{"compound": "SnLiBr3", "space_group": "R3c", "method": "DFT (r2SCAN)", "piezoelectric coefficient e33 along the direction of its maximum [C m⁻²]": 1.05, "hydrostatic piezoelectric charge coefficient [pC/N]": 72.6, "maximum thickness-extensional electromechanical coupling k_t² [%]": 40.0, "minimum principal converse piezoelectric coefficient d with the field along the polar axis [pC/N]": 17.2, "maximum thickness-shear electromechanical coupling coefficient k² [%]": 43.0, "max. clamped-film piezoelectric constant e31,f [C m⁻²]": 0.91}
{"compound": "LaBa2Te2I3", "space_group": "Pbam", "method": "DFT (r2SCAN)", "net magnetization [μB per atom]": 0.0}
{"compound": "Tm2LiPS2", "space_group": "R3m", "system": "temperature: 300", "method": "DFT (r2SCAN)", "largest eigenvalue of κ_lat (r2SCAN, phonon BTE, T = 300 K) [W/m-K]": 9.35, "lattice contribution to the thermal conductivity at 300 K (directional average, single isotope per element, r2SCAN + BTE) [W/m-K]": 7.25, "four-phonon scattering rate of heat-carrying phonons normalized to their total rate at 300 K (Boltzmann equation, r2SCAN functional) [%]": 9, "κ-weighted median phonon MFP (r2SCAN, BTE, 300 K) [nm]": 61.9}
{"compound": "CaBaSiO4", "space_group": "P3m1", "method": "r2SCAN, of the electrons alone, at long wavelengths", "refractive index": 1.793, "birefringence δ": 0.051}
{"compound": "Ru2TaZr", "space_group": "Fm-3m", "method": "DFT (r2SCAN)", "crystal density [g/cc]": 11.98, "signed distance to the hull of all other phases (positive above) [meV/atom]": 57, "crystal binding energy relative to isolated atoms [eV per atom]": 7.08, "D(EF) [per eV per atom]": 0.74}
{"compound": "YLaPbO2", "space_group": "C2/m", "method": "r2SCAN+rVV10", "net magnetization [μB per atom]": 0.0}
{"compound": "NaB3O5", "space_group": "I-42d", "method": "r2SCAN+rVV10", "static k value": 4}
{"compound": "AlLi2", "space_group": "Cmcm", "method": "DFT (r2SCAN)", "crystal density [g/cc]": 1.37, "signed distance to the hull of all other phases (positive above) [meV/atom]": -1, "crystal binding energy relative to isolated atoms [eV per atom]": 2.42, "D(EF) [per eV per atom]": 0.23}
{"compound": "Sc2ReIn", "space_group": "P4/mmm", "method": "DFT (r2SCAN)", "theoretical energy gap [eV]": 0.0}
{"compound": "WO2Br", "space_group": "Imm2", "method": "DFT (r2SCAN)", "cell volume per atom [A^3/atom]": 19}
{"compound": "PtBaH4", "space_group": "Immm", "method": "r2SCAN+rVV10", "cell volume per atom [A^3/atom]": 14}
{"compound": "Nb6Zr", "space_group": "I4/mmm", "method": "DFT-PBEsol", "logarithmically averaged phonon energy ħω_log [meV]": 11.5, "clean-limit London penetration depth [nm]": 49, "intrinsic coherence length ξ0 [nm]": 9, "superconducting gap variation over the Fermi surface [%]": 19, "electron–phonon coupling constant times mean square phonon energy [meV²]": 378}